the aqueous cleavage of the Si-O bond of SiF2-O in the ring SiF2O(SiH2O) (a cluster model of strained SiO2) by water, 3 further explicit waters, in pure water, associative path by LC-ωPBE-D3(BJ)/SMD//B3LYP-D4 (remark: this method missed its lab check; no saddle was found, so a constrained structure stands in for it; in ωB97M-V/SMD it lies below a neighboring minimum, so is no barrier from that side) -> ΔG‡(TS1) vs. separated reactants (Si–O formation, 25 °C) 25.7 kJ mol⁻¹
aqueous oxidation of the Si-C bond of Si(OSiH3)3-CH3 (a cluster model of a low-k organosilicate) by peracetic acid, 3 extra explicit H2O, [etchant] = 1 M, multistep oxidation pathway by ωB97M-V/SMD//B3LYP-D4 (remark: this method missed its lab check; in ωB97M-V/SMD it lies below a neighboring minimum, so is no barrier from that side) -> ΔG‡(TS1) relative to separated reactants (Si–O formation + 3 H transfers, 25 °C) 93.2 kJ mol⁻¹
aqueous cleavage of the Si-O bond of Si(OH)-O at a corner of the cube Si8O12, whose other corners bear H (a cluster model of SiO2) by HF2⁻, plus 3 explicit H2O, etchant conc. 1 M, proceeding associatively by LC-ωPBE-D3(BJ)/SMD//B3LYP-D4 (remark: this method missed its lab check; in ωB97M-V/SMD it lies below a neighboring minimum, so is no barrier from that side) -> ΔG‡(TS1) vs. separated reactants (Si–F formation, 25 °C) 18.4 kJ mol⁻¹
aqueous oxidation of the Si-H bond of Si(OSiH3)(SiH3)2-H (a cluster model of silicon's native oxide) by HO2⁻, 3 extra explicit H2O, [etchant] = 1 M, multistep oxidation pathway by ωB97M-V/SMD//B3LYP-D4 (remark: this method missed its lab check; no saddle was found, so a constrained structure stands in for it) -> ΔG‡(TS1) vs. separated reactants (Si–O formation, 25 °C) 21.4 kJ mol⁻¹
cleavage of the Ge–Si bond by aqueous NH₂O⁻ in the GeH₂(SiH₃)-SiH₃ cluster model of SiGe, reactants plus 3 explicit H2O, etchant conc. 1 M, direct non-adduct route by ωB97M-V/C-PCM//B3LYP-D4 (remark: this method missed its lab check; no saddle was found, so a constrained structure stands in for it) -> free energy ΔG at 25 °C of the first activated complex, in which Ge-O forms as Ge-Si breaks, taking the separated reactants as zero 106.5 kJ mol⁻¹
silicon–hydrogen bond hydrolysis in SiH₂F-H by liquid water, associative pathway in pure water, 3 extra explicit H2O by DLPNO-CCSD(T)/CBS//B3LYP-D4 plus ωB97M-V/SMD solvation (remark: this method missed its lab check; no saddle was found, so a constrained structure stands in for it; in ωB97M-V/SMD it lies below a neighboring minimum, so is no barrier from that side) -> ΔG‡(TS1) vs. separated reactants (Si–O formation, 25 °C) 20.1 kJ mol⁻¹
aqueous cleavage of the Ge-Ge bond of GeH2(GeH3)-GeH3 (a cluster model of germanium) by water (helped by ethylenediamine), reactants plus 3 explicit H2O, etchant conc. 1 M, direct non-adduct route by ωB97M-V/C-PCM//B3LYP-D4 (remark: this method missed its lab check; no saddle was found, so a constrained structure stands in for it) -> Gibbs energy of the first transition state relative to the separated reactants (Ge-O forms, Ge-Ge breaks and 2 H transfers, 25 °C) 127.9 kJ/mol
the aqueous cleavage of the Ge-Si bond of GeH(GeH3)(SiH3)-SiH3 (a cluster model of SiGe) by OH⁻, 3 further explicit waters, etchant at 1 mol/L, direct path with no adduct by ωB97M-V/SMD//B3LYP-D4 (remark: this method missed its lab check; no saddle was found, so a constrained structure stands in for it) -> relative free energy of the first TS at 25 °C (Ge–O formation, Ge–Si rupture and H transfer, separated reactants taken as zero) 123.4 kJ mol⁻¹